Calculated properties

Task: estimate the r²SCAN result for an O atom (bonded to 2 In and 1 Ga; 2.10 Å from the defect) at interstitial H (charge -1; as a hydroxyl; nearest metals Ga at 2.7 Å, In at 2.8 Å, In at 2.8 Å, Zn at 2.9 Å and In at 2.9 Å) in InGaZnO4 in the amorphous phase (remark: not checked against measurements; a learned potential made the glass; it may ionize in a larger cell; metals trap two of the electrons, and in HSE06 such forms are almost never as stable as charge +1; without the cell's charged background, about 0.2 eV higher per unit of positive charge; with the core hole its sign may differ).
Answer: O 1s BE shift (initial state only) vs. mean O BE of the defect-free film -0.44 eV and initial-state contribution to the O 1s binding energy shift, referenced to the same atom with no defect present -0.28 eV